Simulation summary

Calculations on Ni (nickel) (Fm-3m) with RPBE yield a bulk modulus of 183 GPa. Experimentally, it has a bulk modulus of 186 GPa (fcc).

Calculations on InN2Y (R-3m) with PET-OMAD-S (machine-learned potential) yield a bulk modulus of 166 GPa.